1. tetragonal AlPdCaSi₂ [I-4m2]: AM05 density of states within about 0.2 eV of the Fermi level 0.218 states/eV per atom
2. rhombohedral V₂TaC₂ [R-3m]: MACE-MPA-0 (machine-learned potential) bulk modulus 254 GPa
3. monoclinic V₂HfSnS₈ [P2/m], on the lattice of SnHfNb2S8: r2SCAN+D3(BJ) net moment 0.17 μB per atom
4. tetragonal GaCd₂NaO₄ [I-42m]: WC (remark: doubtful: it relaxed to a cell whose proportions differ from the given one's by over 8%) hole mass (harmonic mean over directions) 0.544 m_e, shear modulus (Hill average) 19.21 GPa, Young's modulus (Hill average) 52.71 GPa, elastic constant C11 148.4 GPa, elastic constant C12 77.68 GPa, elastic constant C13 78.08 GPa
5. CsLaSe2 [P-3m1]: WC hole mass (harmonic mean over directions) 0.651 m_e
6. 1T-NbSe₂ [P-3m1], at 2 GPa: LDA (remark: without LO-TO splitting) top optical phonon 318 cm⁻¹
7. MoHf2C3 [P3m1]: GGA-PBEsol density of states within about 0.2 eV of the Fermi level 0.619 states/eV per atom, shear modulus (Hill average) 45.59 GPa, Young's modulus (Hill average) 126.6 GPa, elastic constant C11 264.6 GPa, elastic constant C12 159.1 GPa, elastic constant C13 139.9 GPa
8. Hg4MgS4Se [R3m]: HSE energy of formation -0.49 eV per atom
9. tetragonal ZrBaN₂ [P4/nmm], at 16 GPa: r²SCAN (remark: doubtful) static permittivity 22.4
10. Au3Al [P-6m2]: MACE-MPA-0 (machine-learned potential) energy of formation -0.19 eV per atom
11. Ca2MgPAs [Cmc21], +0.8% biaxial strain in the (010) plane: WC calculated band gap 1.28 eV
12. CsCl-type AlIr, -2.25% uniaxial strain along [001]: LDA density of states within about 0.2 eV of the Fermi level 0.367 states/eV per atom, mean Fermi velocity 3.179 10⁵ m/s, energy relative to the unstrained cell 6.471 meV/atom, uniaxial stress, positive in tension -7.148 GPa
13. orthorhombic Ga₅InNPAs₄ [Pmm2]: HSE volume 21.0 Å³ per atom
14. monoclinic Ga₂Fr₂Sb₂O [C2/m]: PET-MAD-S 1.6 (machine-learned potential) (remark: without LO-TO splitting) top optical phonon 625 cm⁻¹
15. cubic CuSc₃O [Pm-3m]: vdW-DF-C09 lowest optical phonon at the zone centre (negative if imaginary) 117.1 cm⁻¹
16. cubic NbInMg₄O₈ [F-43m]: GGA-PBEsol static permittivity 9.6
17. cubic ZrHf₃C [Pm-3m]: HSE bulk modulus 138 GPa
18. Sc6AlGaN2 [Fm-3m]: rMS-RPBEl density of states within about 0.2 eV of the Fermi level 0.485 states/eV per atom
19. rhombohedral ordered ZrS₁.₇₅Te₀.₂₅ [R3m]: BLYP volume 26.8 Å³ per atom
20. orthorhombic Zn₃PdNi₂Sc₆ [Cmmm]: vdW-DF-cx (remark: doubtful: it includes the strain energy of another functional's geometry) energy of formation -0.51 eV per atom
21. Hf2W [C2/m]: r²SCAN elastic Debye temperature 247.4 K
22. BaTiAs2O8 [P-3m1]: r²SCAN (remark: doubtful) mean electron mass 1.08 electron masses
23. monoclinic Sc₆As₂PSe₃ [C2/m]: AM05 density of states within about 0.4 eV of the Fermi level 0.396 states/eV per atom
24. monoclinic ordered In₀.₅Ga₀.₅S₀.₅Se₀.₅ [Cm], -1.5% biaxial strain in the (001) plane: rev-vdW-DF2 energy relative to the unstrained cell 2.178 meV/atom, mean in-plane stress, positive in tension -1.018 GPa
25. Al3P2As [I-4m2]: r2SCAN+D4 volume 21.0 Å³ per atom
26. Nb5Mo [P4/mmm]: PET-OMat-S (machine-learned potential) energy of formation -0.03 eV per atom
27. orthorhombic ordered Ga₀.₅Al₀.₅As₀.₅Sb₀.₅ [Pmm2], -0.5% biaxial strain in the (001) plane: r²SCAN calculated band gap 0.44 eV
28. cubic AlMn [Pm-3m]: optB88-vdW+SOC net moment 0.96 μB per atom
29. InAlAsSb [P2221]: GGA-PBEsol volume 28.4 Å³ per atom
30. trigonal Ge₂In₂STe₄ [P-3m1], on the lattice of Sn2In2STe4: r2SCAN+rVV10 mean distance to the nearest neighbour 2.883 Å, mean distance from the Ge site to its 6 nearest neighbours 2.905 Å
31. Rh2InSn3 [Fmm2]: BEEF-vdW energy of formation -0.36 eV per atom
32. cubic Si₄GeC₃ [P-43m], +0.8% biaxial strain in the (001) plane: rMS-RPBEl volume 13.0 Å³ per atom